{"compound": "InHfSbS5", "space_group": "Cm", "method": "r²SCAN+rVV10", "volume [Å³ per atom]": 24}
{"compound": "BaCr2Te4", "space_group": "P-1", "method": "DFT-r2SCAN", "calculated band gap [eV]": 0.0}
{"compound": "tetragonal Fe4CoSiB2", "space_group": "I4/mcm, No. 140", "method": "r²SCAN with spin-orbit coupling in second variation", "orbital moment of the most magnetic atom in r2SCAN [μB]": 0.046}
{"compound": "orthorhombic Pt2NiIn", "space_group": "Cmcm, No. 63", "method": "DFT-r2SCAN", "energy of formation [eV per atom]": -0.3}
{"compound": "hexagonal cobalt monocarbide", "space_group": "P63/mmc, No. 194", "method": "r²SCAN+rVV10", "calculated band gap [eV]": 0.0}
{"compound": "C38-type manganese aluminum germanide", "method": "DFT-r2SCAN", "net moment [μB per atom]": 0.8, "lab value": "saturation moment per atom = 0.567 μB (Cu2Sb type, spontaneous moment)"}
{"compound": "triclinic Cu6B12O25", "space_group": "P1, No. 1", "method": "r²SCAN+U", "energy of formation [eV per atom]": -2.1}
{"compound": "CoPdGe", "space_group": "Pnma", "method": "DFT-r2SCAN", "largest atomic moment [μB]": 0.92, "magnetisation [T]": 0.24, "size of the spin polarisation at Fermi level [%]": 53, "lead of parallel spins over the best other order [meV per magnetic atom]": 13}
{"compound": "monoclinic Na3BiO4", "space_group": "P2/c, No. 13", "system": "(10-1) face", "method": "DFT-r2SCAN", "ionization potential [eV]": 5.5}
{"compound": "Ta2NiO4Se2", "space_group": "Amm2", "method": "r²SCAN+rVV10", "volume [Å³ per atom]": 15}
{"compound": "orthorhombic CuWO3", "space_group": "Cmmm, No. 65", "system": "treated as non-magnetic", "method": "DFT-r2SCAN", "calculated band gap [eV]": 0.0}
{"compound": "orthorhombic Ho2CrO2S4", "space_group": "Immm, No. 71", "method": "r²SCAN+rVV10", "energy of formation [eV per atom]": -2.0}
{"compound": "cubic FePdSb6", "space_group": "Pn-3, No. 201", "method": "r²SCAN+rVV10", "density [g/cm³]": 7.61, "energy above competing phases [meV/atom]": -18, "cohesive energy [eV/atom]": 3.42, "states at Fermi level [per eV per atom]": 0.00}
{"compound": "hexagonal magnesium fluoride", "space_group": "P-62m, No. 189", "method": "DFT-HSE06", "calculated band gap [eV]": 8.8, "lab value": "MgF2 (P42/mnm): band gap = 12.0 eV"}
{"compound": "tetragonal Mn4NiIr2Ga", "space_group": "I-4m2, No. 119", "system": "(112) face", "method": "DFT-r2SCAN", "work function [eV]": 4.3}
{"compound": "HfZn3", "space_group": "Pm-3m", "method": "DFT-r2SCAN", "bulk modulus [GPa]": 113}
{"compound": "monoclinic CuNiGa2S4", "space_group": "Pc, No. 7", "method": "r²SCAN+rVV10", "volume [Å³ per atom]": 18}
{"compound": "monoclinic W3Co2Al", "space_group": "P21/m, No. 11", "method": "DFT-r2SCAN", "volume [Å³ per atom]": 14}
{"compound": "BaMoS3", "space_group": "Pnma", "method": "DFT-r2SCAN", "largest atomic moment [μB]": 1.05, "magnetisation [T]": 0.14, "size of the spin polarisation at Fermi level [%]": 75, "lead of parallel spins over the best other order [meV per magnetic atom]": 8}
{"compound": "orthorhombic Cs5Ca10Br2Cl2F21", "space_group": "Cmcm, No. 63", "method": "TASK", "calculated excess of the least direct gap over the band gap in TASK [eV]": 0.00}
{"compound": "monoclinic SrAcFePaO6", "space_group": "Pc, No. 7", "method": "r²SCAN+U", "energy of formation [eV per atom]": -3.3}
{"compound": "Na2AgSiO4", "space_group": "C2/c", "method": "DFT-r2SCAN", "energy of formation [eV per atom]": -1.9}
{"compound": "tetragonal MnFeSe2", "space_group": "I-42d, No. 122", "method": "DFT-HSE06", "calculated band gap [eV]": 2.7}
{"compound": "orthorhombic Sr2Au2BiAs", "space_group": "Pmma, No. 51", "method": "r²SCAN+rVV10", "net moment [μB per atom]": 0.0}
{"compound": "orthorhombic LiBC7", "space_group": "Pnma, No. 62", "method": "BEEF-vdW", "volume [Å³ per atom]": 9}
{"compound": "Fe2O(O2)2", "space_group": "Imm2", "method": "r²SCAN+U", "volume [Å³ per atom]": 12}
{"compound": "tetragonal NaSr4LaTi4V2N12", "space_group": "P4mm, No. 99", "system": "double counting: fixed, bands: pbesol, kelvin: 600", "method": "PBEsol+DMFT at 600 K with a fixed double counting", "magnetic ions' share of the states at the poorer edge of the gap by DMFT, taken as 0 if there is no gap or a wide band sets it [%]": 0.00}
{"compound": "Ba2Ag4O3", "space_group": "P63/mmc", "method": "DFT-r2SCAN", "calculated band gap [eV]": 0.0}
{"compound": "rhombohedral CaY2HfSe6", "space_group": "R-3m, No. 166", "method": "DFT-r2SCAN", "density [g/cm³]": 5.10, "energy above competing phases [meV/atom]": 102, "cohesive energy [eV/atom]": 5.11}
{"compound": "orthorhombic yttrium cobaltite", "method": "r²SCAN+U", "density [g/cm³]": 6.35}
{"compound": "hexagonal TaMn2", "space_group": "P63/mmc, No. 194", "method": "DFT-r2SCAN", "shear modulus [GPa]": 115, "Young's modulus [GPa]": 262}
{"compound": "tetragonal Mg2MnRuN4", "space_group": "P4/mmm, No. 123", "method": "DFT-r2SCAN", "net moment [μB per atom]": 0.0}